1. TiO2 (anatase, 16 f.u.) with Ti partially replaced by 1 La and 1 Sb, lowest-energy configuration found, zero stress, space group Pm, axes of the ideal anatase cell with a ≤ b: LDA (remark: not checked against measurements; functionals give different space groups; the cell is polar, so this may be a frozen ferroelectric's response; includes local shifts around the defects) ionic polarization P_ion (nominal charges) 7.5 μC/cm²